r2SCAN predicts that KMoS2 (P-1) has an E_form of -1.04 eV per atom.
r2SCAN gives SrSiO3 (P21/c) an E_form of -3.22 eV per atom. In experiments on SrSiO3 (C2/c), the formation enthalpy is -1633.9 kJ/mol (298 K).
r2SCANh predicts that La2BiH3 (I4/mcm) has an E_form of -0.89 eV per atom.
r2SCAN+rVV10 predicts that Gd2FeI2 (P-3m1) has an E_form of -0.72 eV per atom.
HSE06 predicts that lithium titanium silicate (P4/nmm) has an E_form of -2.84 eV per atom.
r2SCAN predicts that V2O5 (Cc) (no spin) has an E_form of -2.43 eV per atom. Measurements on V2O5 (Pmmn) find a formation enthalpy of -370.6 kcal/mol (298.15 K).
r2SCAN gives Na2SbO3 (C2/m) an E_form of -1.62 eV per atom.
r2SCAN predicts that Ba2Mn3Sb2O2 (I4/mmm) has an E_form of -1.50 eV per atom.
r2SCAN gives Li2Au3Tl2 (P6/mmm) an E_form of -0.21 eV per atom.
HSE06+D3 predicts that chlorine nitrate (P2_12_12_1) has an E_form of -0.07 eV per atom.
PBE predicts that AgAlSiS4 (I-4) has an E_form of -0.71 eV per atom.
PBE predicts that CaSc3O5 (C2/m) has an E_form of -3.26 eV per atom.